DFT results

We ran SevenNet-0 (machine-learned potential) on a $\mathrm{Mo_{Hf}}$ center in HfTiGe (space group #157) (on 1 of 9 sublattice sites) and found that its substitution energy is 0.81 eV.
When a $\mathrm{Ta_{Ti}}$ center in Ti$_{2}$ZnN MAX phase (on 1 of 16 sublattice sites) is calculated with SOGGA11, the electronic DOS in a window of about ±0.4 eV centered on the Fermi energy is 0.543 states/eV per atom.